DFT results

With hybrid DFT (HSE06), we obtain for Re substituting for Cu in MgCu2SiS4 (Pmn21) (1 in 8) a unit-cell parameter a of 7.529 Å, a b lattice parameter of 6.524 Å, a lattice parameter c of 6.196 Å, an average distance from the dopant site to its 4 nearest neighbors of 2.355 Å and a ΔV$_{atom}$/V$_{atom}$ of 0.239 %.
Calculations on TiLiNO (Pmmn, No. 59) with DFT-PBEsol yield a unit-cell parameter a of 2.947 Å, a b lattice parameter of 4.047 Å and a lattice parameter c of 6.010 Å.
Calculations on Sn$_2$FeZr$_4$Hf$_2$ (Amm2, No. 38) with vdW-DF3-opt1 yield a computed bandgap energy of 0.00 eV.
Calculations on a $\mathrm{Cr_{Co}}^{0}$ center in Co$_3$CrMg$_2$S$_8$ (R-3m, No. 166) (28-site supercell, all Δμ = 0 relative to the elemental phases) with DFT-PBEsol (remark: not the ground state) yield an E$_f$ of -0.57 eV.
Calculations on the (101) Ni$_2$ScGe$_3$ surface (I4/mmm, No. 139) (7.7 Å thick film) with HISS yield a density of states within about 0.2 eV of the Fermi energy of 0.384 states/eV per atom.
With PET-MAD-S 1.6 (machine-learned potential), we obtain for HgZrS$_2$ (R-3m, No. 166) (remark: without LO-TO splitting) a top zone-centre optical mode of 343 cm-1.
Calculations on a (001) slab of CuNi (approximately 12 Å thick, with Ag on the outermost Cu sites) with hybrid DFT (HSE06) yield a computed bandgap energy of 0.00 eV.
With DFT-PBEsol, we obtain for a neutral Hg-on-Zn antisite in Hg2Zn2OF6 (Fd-3m) (44-atom cell) a computed max. energy gap near E$_F$ of 0.675 eV and a computed electronic gap between occupied and empty levels of 0.675 eV.
Calculations on I substituting for Te (site 2 of 3) in Cd6SeTe5 (C2) (1 in 15) with hybrid DFT (HSE06) yield a computed max. energy gap near E$_F$ of 0.848 eV and a computed electronic gap between occupied and empty levels of 0.000 eV.
Calculations on a neutral Hf-on-Ti antisite in HfTiMo2N4 (C2/m) (32-atom cell) with HSEsol yield a density of states within about 0.4 eV of the Fermi energy of 0.295 states/eV per atom.
With r²SCAN+SOC, we obtain for Cd substituting for Mg in SrMg4Y3 (P4/mmm) (1 in 16) a density of states within about 0.4 eV of the Fermi energy of 0.910 states/eV per atom.
With BEEF-vdW, we obtain for a $\mathrm{Va_{In}}^{0}$ center (next to 4 P) in ordered InP$_{0.75}$As$_{0.25}$ (P-4m2, No. 115) (32-site supercell) (remark: doubtful) a computed max. energy gap near E$_F$ of 0.395 eV.